Calculated properties

Q: What does hybrid DFT (HSE06) give for Au₂InSbSe₄ [P1, triclinic]?
A: The calculated band gap is 1.3 eV.